First-principles data

Task: estimate the r²SCAN result for a Pt dopant on a Si site (PtSi) in alpha-quartz SiO<sub>2</sub> (space group P3<sub>2</sub>21) (remark: this charge state isn't settled).
Answer: nearest-neighbour Pt–O distance, charge state +1 1.86 Å and platinum displacement from the lattice site in the +1 charge state 0.19 Å